Calculated properties

Pb<sub>3</sub>SnSTe<sub>3</sub> [R3m, #160], +2% uniaxial strain along [0001] | AM05 | energy difference ΔE with respect to the unstrained lattice 1.634 meV atom⁻¹ | tension-positive uniaxial stress 0.839 GPa
Mg<sub>4</sub>CuGa [I422, #97], -3% biaxial strain in the (100) plane | DFT (r2SCAN) (remark: doubtful) | energy difference ΔE with respect to the unstrained lattice 6.352 meV atom⁻¹
GdScO3 [Pnma], +2% uniaxial strain along [100] | rigid-ion Morse (force field) | energy difference ΔE with respect to the unstrained lattice 3.752 meV atom⁻¹ | tension-positive uniaxial stress 4.728 GPa
Sr<sub>2</sub>CN<sub>2</sub>F<sub>2</sub> [P-3m1, #164], +0.5% uniaxial strain along [1-100] | optPBE-vdW | energy difference ΔE with respect to the unstrained lattice 0.060 meV atom⁻¹ | tension-positive uniaxial stress 0.333 GPa
In<sub>4</sub>Ga<sub>2</sub>As<sub>3</sub>Sb<sub>3</sub> [P3m1, #156], +0.5% uniaxial strain along [1-100] | PET-OMat-S (machine-learned potential) | energy difference ΔE with respect to the unstrained lattice 0.137 meV atom⁻¹ | tension-positive uniaxial stress 0.270 GPa
zincblende mercury(II) sulfide, +0.5% uniaxial strain along [001] | optPBE-vdW | energy difference ΔE with respect to the unstrained lattice 0.037 meV atom⁻¹ | tension-positive uniaxial stress 0.086 GPa
LiSrP [P-6m2, #187], +2.4% biaxial strain in the (11-20) plane | SG4 | energy difference ΔE with respect to the unstrained lattice 7.536 meV atom⁻¹ | average in-plane stress (tensile positive) 2.294 GPa
TaMnIrAl [F-43m, #216], +1.5% uniaxial strain along [111], other dimensions held | DFT (PBEsol) | energy difference ΔE with respect to the unstrained lattice 3.946 meV atom⁻¹ | tension-positive uniaxial stress 6.107 GPa
WAlO<sub>4</sub> [C2/m, #12], +1% biaxial strain in the (001) plane | PET-OMAD-S+D3(BJ) (machine-learned potential) | energy difference ΔE with respect to the unstrained lattice 2.093 meV atom⁻¹ | average in-plane stress (tensile positive) 3.456 GPa
In<sub>2</sub>Al<sub>5</sub>P<sub>3</sub>As<sub>4</sub> [R3m, #160], -3% uniaxial strain along [0001] | r2SCAN+D4 | energy difference ΔE with respect to the unstrained lattice 8.938 meV atom⁻¹ | tension-positive uniaxial stress -4.097 GPa
TiNiGe [Pnma, #62], +1.5% biaxial strain in the (001) plane, other dimensions held | HISS | energy difference ΔE with respect to the unstrained lattice 7.180 meV atom⁻¹ | average in-plane stress (tensile positive) 5.690 GPa
zinc-blende ZnSe [F-43m], +2.25% uniaxial strain along [110] | CHGNet 0.3.0 (machine-learned potential) | energy difference ΔE with respect to the unstrained lattice 1.418 meV atom⁻¹ | tension-positive uniaxial stress 0.780 GPa